crystal	space group	functional	result
Sn2KCl5	I4/mcm, #140	r2SCAN+rVV10	mean Bader basin volume (K) 21.0 Å³; mean Bader basin volume (Sn) 21.5 Å³; mean Bader basin volume (Cl) 30.2 Å³
Mn8VHf3	Cm, #8	r2SCAN	mean Bader basin volume (Hf) 15.5 Å³; mean Bader basin volume (V) 14.1 Å³; mean Bader basin volume (Mn) 15.5 Å³
Cu6OF11	P1	r2SCAN	mean Bader basin volume (Cu) 8.8 Å³; mean Bader basin volume (O) 12.5 Å³; mean Bader basin volume (F) 12.3 Å³
CeHIBr	P-3m1, #164	r2SCAN+rVV10	mean Bader basin volume (Ce) 19.8 Å³; mean Bader basin volume (H) 8.5 Å³; mean Bader basin volume (I) 42.7 Å³; mean Bader basin volume (Br) 36.0 Å³